Computed values

compound; system; functional; length of the Ta–N bond that is cleaved in the reaction [Å]; Mayer bond index of the Ta-N bond that the reaction cleaves; length of the H–O bond that is cleaved in the reaction [Å]; Mayer bond index of the H-O bond that the reaction cleaves; Ta–O separation for the bond created by the reaction [Å]; Mayer bond order of the Ta–O bond formed in the reaction
reactant complex of the gas-phase reaction Ta(N(CH3)2)5 + SiH3OH → Ta(N(CH3)2)4(OSiH3) + HN(CH3)2; "singlet; second reactant: a molecular model of a lone silanol, in its smallest model; surface modeled: silica"; ωB97X-D3(BJ); 2.07; 0.98; 0.96; 0.88; 2.41; 0.30